Calculations on MgCu$_{4}$Sn [F$\bar{4}$3m] (+0.75% [110] uniaxial strain) with DFT-PBE yield a strain-induced change in total energy of 0.310 meV per atom and a longitudinal stress in uniaxial tension (+) or compression (−) of 1.001 GPa.
Calculations on MgZnSiO$_{4}$ [Imma] with PW91 yield a m$_{e}$* of 0.34 m_0.
Calculations on a sheet of TaVS2Se2 (on the lattice of TaNbS2Se2) with DFT-PBEsol yield a work function Φ of 5.13 eV.
Calculations on Sn$_{2}$GeSiO$_{8}$ [I$\bar{4}$] with SevenNet-0 (machine-learned potential) yield an average volume per atom of 10.5 Å³ per atom.
With DFT-PBE, we obtain for a sheet of lead dichloride a calculated smallest valence-to-conduction band gap at the same k-point of 3.660 eV.
With DFT (LDA), we obtain for NbPtTe$_{4}$ [P2/m] a density of states N(E) averaged over approximately E$_{F}$ ± 0.2 eV of 0.655 states/eV per atom.
Calculations on Pb$_{4}$SnS$_{5}$ [I4/mmm] with DFT-PBE yield a lattice constant a of 4.229 angstrom, a c-axis length of 29.89 angstrom, a mass density of 6.881 g/cm3, a mean nearest-neighbor separation of 2.958 angstrom, a minimum first-shell coordination distance d$_{min}$ of Pb of 2.960 angstrom and a d$_{max}$ from Pb to its first coordination shell of 3.052 angstrom.
Calculations on NbMo$_{7}$ [C2/m] with DFT (LDA) yield a ⟨d$_{NN}$⟩ (Nb site, 8-fold coordination) of 2.717 angstrom.